Calculated properties

Formula & Case & Theory & Result \\
\hline
interstitial hydrogen impurity just beneath the (10$\bar{1}$1) face of ruthenium & the most weakly bound atom of an adsorbed layer of 10.6 H atoms/nm² (7 per cell), with the others left on the surface, most stable site 2.15 to 4.3 Å deep & rev-vdW-DF2 & largest displacement of a host atom (in the cell, from all its H atoms together) 0.06 Å; strain energy of the host lattice (in the cell, from all its H atoms together) 0.17 eV \\
subsurface interstitial H under the Si-terminated ZrSi2(021) surface & axes c < a < b, the most weakly bound atom of an adsorbed layer of 9.8 H atoms/nm² (6 per cell), with the others left on the surface, most stable site 2.58 to 5.16 Å deep & rev-vdW-DF2 & largest displacement of a host atom (in the cell, from all its H atoms together) 0.26 Å; strain energy of the host lattice (in the cell, from all its H atoms together) 0.63 eV \\
transition state for N diffusion into Si/Ti-terminated TiSi(210) & axes b < c < a, 1.0 N atoms/nm², between its most stable site up to 2.15 Å deep and that 2.15 to 4.3 Å deep & rev-vdW-DF2 & largest displacement of a host atom 0.43 Å; strain energy of the host lattice 1.02 eV \\
interstitially dissolved H in the subsurface region of Ti$_{5}$Si$_{3}$(0001) terminated by Si and Ti & the most weakly bound atom of an adsorbed layer of 10.4 H atoms/nm² (5 per cell), with the others left on the surface, most stable site up to 2.15 Å deep & rev-vdW-DF2 & largest displacement of a host atom (in the cell, from all its H atoms together) 0.24 Å; strain energy of the host lattice (in the cell, from all its H atoms together) 0.32 eV \\
B occupying a subsurface interstitial site under ferromagnetic Ni(111) & 2.1 B atoms/nm², most stable site up to 2.15 Å deep & rev-vdW-DF2 & largest displacement of a host atom 0.31 Å; strain energy of the host lattice 0.83 eV \\